Simulation summary

GGA-PBE predicts that TiMoSe2S2 [P-6m2, no. 187] (remark: doubtful: it includes the strain energy of another functional's geometry) has an energy of formation of -0.89 eV per atom.

r2SCAN meta-GGA predicts that VWCN [R3m, no. 160] (ε_[0001] = +2%, uniaxial) has a density of states within about 0.2 eV of the Fermi level of 0.409 states/eV per atom, a mean Fermi velocity of 4.751 10⁵ m/s, an energy relative to the unstrained cell of 4.167 meV/atom and a uniaxial stress, positive in tension of 6.890 GPa.

GGA-PBE gives PbZn4Se3Te2 [R3m, no. 160] (remark: doubtful: it includes the strain energy of another functional's geometry) an energy of formation of -0.48 eV per atom.

GLLB-SC predicts that wurtzite gallium phosphide has a hole mass (harmonic mean over directions) of 0.300 m_e. In the lab, GaP (F-43m) shows a hole mass of 0.5 m_e (298 K).

DFT-LDA predicts that Mg3SeTe2 [Imm2, no. 44] (+0.75% equibiaxial strain in (010)) has a lowest optical phonon at the zone centre (negative if imaginary) of 50.65 cm⁻¹.

GGA-PBEsol predicts that Ni2PAs [Amm2, no. 38] (-1% equibiaxial strain in (001)) has a lattice constant a of 4.859 Å, a lattice constant b of 3.460 Å, a lattice constant c of 18.42 Å, a density of 7.184 g/cm³, a mean distance to the nearest neighbour of 2.317 Å and a shortest distance from P to its first shell of neighbours of 2.264 Å.

SevenNet-l3i5 (machine-learned potential) predicts that zirconium germanate [P21, no. 4] (remark: doubtful) has an energy of formation of -2.38 eV per atom.

DFT-LDA predicts that gallium aluminum phosphide (GaAl2P3) [P3m1, no. 156] has a lattice constant a of 3.833 Å, a lattice constant c of 9.388 Å, a density of 3.011 g/cm³, a mean distance to the nearest neighbour of 2.345 Å, a shortest distance from Al to its first shell of neighbours of 2.347 Å and a longest distance from Al to its first shell of neighbours of 2.355 Å.

GGA-PBEsol gives a nanosheet of tin platinum selenide (SnPtSe4) (biaxial strain ε∥ = +0.75%) an electron affinity of 4.67 eV.

DFT-LDA gives potassium lanthanum hafnium oxide (KLaHf2O6) [P4/mmm, no. 123] a density of 7.894 g/cm³, a mean distance to the nearest neighbour of 2.181 Å, a lattice constant a of 4.030 Å, a lattice constant c of 8.171 Å and a mean distance from the Hf site to its 6 nearest neighbours of 2.038 Å.

PBE+D3(BJ) gives Ga3TeSe2 [Cm, no. 8] (-1.2% equibiaxial strain in (001)) a volume of 25.8 Å³ per atom.

GGA-PBEsol predicts that lithium scandate [I41/amd, no. 141] (remark: without LO-TO splitting) has a top optical phonon of 510 cm⁻¹.

GGA-PBEsol predicts that wurtzite SiGe [P63mc] (+2.4% uniaxial strain along [11-20]) has a mean transverse strain of -0.468 %.

PET-OMat-S (machine-learned potential) gives intermetallic Mn2CdZn [P4/mmm, no. 123] an energy of formation of 0.16 eV per atom.

r2SCAN meta-GGA predicts that indium gallium antimonide (In4GaSb5) [Imm2, no. 44] (ε_[001] = -2.4%, uniaxial) has a lattice constant a of 4.618 Å, a lattice constant b of 23.08 Å, a lattice constant c of 6.313 Å, a density of 5.615 g/cm³, a mean distance to the nearest neighbour of 2.761 Å and a shortest distance from Ga to its first shell of neighbours of 2.660 Å.

GGA-PBEsol gives zirconium tantalum silicide (ZrTaSi4) [F222, no. 22] (ε_[001] = +2%, uniaxial) a lattice constant a of 4.902 Å, a lattice constant b of 8.406 Å, a lattice constant c of 8.946 Å, a density of 6.929 g/cm³, a mean distance to the nearest neighbour of 2.621 Å and a shortest distance from Zr to its first shell of neighbours of 2.668 Å.